{"formula": "atomic hydrogen incorporated interstitially just below the Al-terminated (110) facet of Al3Ta", "case": "H areal density 1.4 nm⁻², energetically preferred site between 2.15 and 5 Å deep", "xc": "rev-vdW-DF2", "lowest of the three vibrational frequencies of H (host atoms fixed) [cm^-1]": 509, "middle of the three vibrational frequencies of H (host atoms fixed) [cm^-1]": 673, "highest of the three vibrational frequencies of H (host atoms fixed) [cm^-1]": 1647}
{"formula": "interstitial H in the subsurface region of the N-terminated ε-TaN (10-11) surface", "case": "H areal density 1.2 nm⁻², energetically preferred site between 2.15 and 4.3 Å deep", "xc": "rev-vdW-DF2", "lowest of the three vibrational frequencies of H (host atoms fixed) [cm^-1]": 1183, "middle of the three vibrational frequencies of H (host atoms fixed) [cm^-1]": 1208, "highest of the three vibrational frequencies of H (host atoms fixed) [cm^-1]": 1453}